{"formula": "intermetallic Nb3V4Sn2", "sg": "P-3m1", "xc": "r2SCAN", "modulus of rigidity [GPa]": 72.6, "Young's modulus [GPa]": 187, "Poisson's coefficient ν": 0.28, "crystal density [g/cc]": 7.87, "bulk modulus [GPa]": 144, "A^U": 0.56}
{"formula": "ScHf5N6 (scandium hafnium nitride)", "sg": "C2/m", "xc": "r2SCAN", "modulus of rigidity [GPa]": 173, "Young's modulus [GPa]": 428, "Poisson's coefficient ν": 0.24, "crystal density [g/cc]": 12.3, "bulk modulus [GPa]": 271, "A^U": 0.29}
{"formula": "intermetallic HfPt2", "sg": "Cmcm", "xc": "r2SCAN", "modulus of rigidity [GPa]": 52.8, "Young's modulus [GPa]": 146, "Poisson's coefficient ν": 0.38, "crystal density [g/cc]": 18.4, "bulk modulus [GPa]": 198, "A^U": 3.0}
{"formula": "intermetallic LaAu2Al2", "sg": "I4/mmm", "xc": "r2SCAN", "modulus of rigidity [GPa]": 36.9, "Young's modulus [GPa]": 98.7, "Poisson's coefficient ν": 0.34, "crystal density [g/cc]": 9.27, "bulk modulus [GPa]": 102, "A^U": 0.73}
{"formula": "Cr2Se3 (chromium selenide)", "sg": "C2/m", "xc": "r2SCAN", "modulus of rigidity [GPa]": 42.1, "Young's modulus [GPa]": 106, "Poisson's coefficient ν": 0.26, "crystal density [g/cc]": 5.66, "bulk modulus [GPa]": 71.7, "A^U": 0.17, "lab value": "density = 5.8 g/cm³ (M (monoclinic, I2/m))"}
{"formula": "Ba3Ti2MoO9 (barium titanium molybdenum oxide)", "sg": "C2/m", "xc": "r2SCAN+U", "modulus of rigidity [GPa]": 105, "Young's modulus [GPa]": 263, "Poisson's coefficient ν": 0.25, "crystal density [g/cc]": 6.34, "bulk modulus [GPa]": 176, "A^U": 0.03}
{"formula": "BaPdZn2", "sg": "Cmcm", "xc": "r2SCAN", "modulus of rigidity [GPa]": 20.4, "Young's modulus [GPa]": 53.6, "Poisson's coefficient ν": 0.31, "crystal density [g/cc]": 6.63, "bulk modulus [GPa]": 47.0, "A^U": 0.76}
{"formula": "Y6As3PSe2", "sg": "C2/m", "xc": "r2SCAN", "modulus of rigidity [GPa]": 56.9, "Young's modulus [GPa]": 139, "Poisson's coefficient ν": 0.22, "crystal density [g/cc]": 5.43, "bulk modulus [GPa]": 83.7, "A^U": 0.58}
{"formula": "intermetallic Ba4PtZn3", "sg": "Pmm2", "xc": "r2SCAN", "modulus of rigidity [GPa]": 6.8, "Young's modulus [GPa]": 18.4, "Poisson's coefficient ν": 0.36, "crystal density [g/cc]": 5.74, "bulk modulus [GPa]": 20.6, "A^U": 1.9}
{"formula": "ZrNi2Al3", "sg": "P6/mmm", "xc": "r2SCAN", "modulus of rigidity [GPa]": 100, "Young's modulus [GPa]": 245, "Poisson's coefficient ν": 0.22, "crystal density [g/cc]": 5.50, "bulk modulus [GPa]": 148, "A^U": 0.06}
{"formula": "intermetallic ZrGa2", "sg": "Imma", "xc": "r2SCAN", "modulus of rigidity [GPa]": 76.3, "Young's modulus [GPa]": 189, "Poisson's coefficient ν": 0.24, "crystal density [g/cc]": 7.33, "bulk modulus [GPa]": 119, "A^U": 0.21}
{"formula": "MgSn2Se4", "sg": "C2", "xc": "r2SCAN+rVV10", "modulus of rigidity [GPa]": 8.4, "Young's modulus [GPa]": 22.2, "Poisson's coefficient ν": 0.33, "crystal density [g/cc]": 4.66, "bulk modulus [GPa]": 17.7, "A^U": 5.6}